Calculated properties

Q: What does HSE06 ΔSCF on r2SCAN+rVV10 geometries give for an O atom (in C2HCoO2; bonded to C; one of 2 alike) of the adsorbed product of the step Si-H* + CoCp(CO)2 → Si-Co(CO)2* + CpH on dimerized Si(100) (2×1) with a monolayer of H, one on each dimer atom (adsorption density 0.85 nm⁻²) (remark: not checked against measurements; the product may have lower forms)?
A: The core-level O 1s binding-energy shift (relative to O bonded to C in gaseous CoCp(CO)2) is -1.80 eV.